At the r²SCAN level, Ca₄H₇F [P-43m] shows an electron effective mass of 0.61 m_e.
At the PBEsol level, K₂PdTe₂ [Immm] shows an electron effective mass of 0.37 m_e.
At the PBEsol+D3 level, CdAt2 [R-3m] shows an electron effective mass of 0.12 m_e.
According to PBEsol, Rb₄ZnCdPbSn [Cm] (remark: doubtful: the gap is so narrow that the bands may be inverted) has an electron effective mass of 0.35 m_e.